DFT results

Crystal, Space group, Case, Functional, Result
tetragonal VMnNi2, "I4/mmm, no. 139", -, MACE-MPA-0 (machine-learned potential), bulk elastic modulus 168 GPa
orthorhombic NbPdSi, "Pnma, no. 62", biaxially strained by +1.2% in the (010) plane, PET-OMAD-S (machine-learned potential), E_strain 2.693 meV per atom; ⟨σ_∥⟩ (tension positive) 2.321 GPa